Computed values

## NiTaO4 in I41md
hybrid DFT (HSE06) results
net magnetization: 0.17 μ_B/atom